First-principles data

- pristine C54 TiSi2(001), surface Ti atom (bonded to 6 Si, and to O of the adsorbate; 0.2 Å below the adsorbate-free surface's top heavy atom) beside reacted O2 (split into 2 × O (on Si and Ti)), surface coverage 0.64 nm⁻²: r²SCAN ΔSCF on r²SCAN+rVV10 geometries (remark: its lab check passed, but had no case like this; the thin slab distorts; the surface is metastable, as it has a lower form; its calibration, in a metal, may not carry over; other products may be lower) Ti 2p3/2 core-level binding energy relative to EF (calibrated against one experimental peak) 453.55 eV
- pristine TiN (100) facet, surface Ti atom (bonded to 5 N, and to O of the adsorbate; 0.1 Å above the adsorbate-free surface's top heavy atom; one of 2 alike) beside intact adsorbed O2, surface coverage 0.86 nm⁻²: r²SCAN ΔSCF on r²SCAN+rVV10 geometries (remark: its lab check passed, but had no case like this; its calibration, in a metal, may not carry over) Ti 2p3/2 core-level binding energy relative to EF (calibrated against one experimental peak) 455.31 eV
- bare anatase TiO2(101), surface Ti atom (bonded to 5 O, and to Cl of the adsorbate; 0.6 Å below the adsorbate-free surface's top heavy atom) beside the adsorbed product of the step MoO2Cl2 → MoO2Cl* + Cl*, coverage 0.86 per nm²: r²SCAN ΔSCF on r²SCAN+rVV10 geometries (remark: its lab check passed, but had no case like this; its calibration, in a metal, may not carry over; the product may have lower forms; less sure for a transition metal in a compound) Ti 2p3/2 BE (vs. E_vac of the adsorbate-free surface, one-point calibration to experiment) 463.50 eV
- monoclinic HfO2(010) between TiN(001) electrodes, Ti atom (bonded to 5 N at 2.05 to 2.15 Å and 1 O at 2.16 Å; bonded to the added O; in the electrode's outer plane) at interstitial O (2.1 Å into the monoclinic HfO2(010) from the electrode's outer plane) in a stack: PBEsol ΔSCF on r²SCAN geometries (remark: atoms' shifts narrowly missed their lab check; one small model of the interface; the stack has a lower, rebuilt form; includes a wider rearrangement of the stack; atoms move off their sites) Ti 2p3/2 core-level binding energy referenced to EF and calibrated against one experimental peak 455.60 eV, ΔEB(Ti 2p) relative to the electrode-interior average without the defect 0.08 eV, initial-state part of ΔEB(Ti 2p) w.r.t. the mean EB of interior electrode sites with the defect absent 0.09 eV, final-state shift ΔE_final(Ti 2p) from the defect-free electrode-interior average -0.01 eV